With HSE06, we obtain for ZnIn2SiN4 [I-42m] an a-axis length of 6.673 angstrom, a lattice parameter b of 6.673 angstrom, a c-axis length of 9.138 angstrom, a volumetric mass density of 6.188 g cm⁻³, a nearest-neighbor distance averaged over all atoms of 1.896 angstrom and a mean interatomic distance between indium and its 4 nearest neighbouring atoms of 2.130 angstrom.
With PBEsol, we obtain for a slab cut parallel to the (101̄0) plane of C1 N2 Nb6 (about 9 Å thick (on the ordered crystal's own axes), with W for the outermost Nb) a nearest-neighbor distance averaged over all atoms of 2.092 angstrom, a geometric thickness (center to center of the outermost atoms) of 7.854 angstrom and a dNN between a substituted site and the rest of the film of 1.972 angstrom.
With HISS, we obtain for the (0 0 1) surface of Pd1 V1 [P4/nmm] (17.8 Å film) (remark: doubtful: it includes the strain energy of another functional's geometry) an E_surf of 1.81 J m⁻².
Calculations on a neutral Mo-site vacancy (next to 6 Se) in Mo3 Se7 Ta1 Te1 [Cm] (24-atom cell, from the pure elements) with SevenNet-0 (machine-learned potential) (remark: doubtful: it includes the strain energy of another functional's geometry) yield an E_form of 2.96 eV.
Calculations on the (1 1 0) surface of Ir1 Ti1 Zn2 [F4̄3m] (12.9 Å film) with HISS+SOC (remark: doubtful: the cells may differ in a second way, such as a distortion that only some of them made, so their differences needn't come from the stated change) yield a mean density of states in a window of roughly ±0.2 eV centred on EF of 0.372 states/eV per atom.
With optB86b-vdW, we obtain for Y2CN2O2 [P-3m1] (remark: doubtful: it includes the strain energy of another functional's geometry) a ΔEf of -2.38 eV per atom.
With PET-MAD-S 1.6 (machine-learned potential), we obtain for the (1 1 0) surface of At1 H4 N1 [P4̄3m] (9.2 Å film) an E_surf of 0.14 J m⁻².
With r2SCAN, we obtain for A-type Lu2O3 [P-3m1] a bulk modulus of 166 GPa. In experiments on Lu2O3 (Ia-3), the bulk modulus is 139 GPa (293 K).
Calculations on the (1 1 0) surface of Al3 Au4 [I4/mmm] (4.9 Å film) with HSE06 yield a theoretical band gap of 0.00 eV.
With HSE06, we obtain for a neutral Al vacancy (site 2 of 4) in WMoPtAl9 [P312] (36-atom cell, from the pure elements) (remark: doubtful: it includes the strain energy of another functional's geometry) an E_form of 1.38 eV.
Calculations on Fe5Pt4Ni7 [Pmmm] with PBEsol yield an a-axis length of 3.620 angstrom, a lattice parameter b of 3.651 angstrom and a c-axis length of 14.52 angstrom.
With HSE06, we obtain for Ag2 Mg1 S1 Se3 Si1 [Cm] an a-axis length of 8.014 angstrom, a lattice parameter b of 8.119 angstrom and a c-axis length of 7.203 angstrom.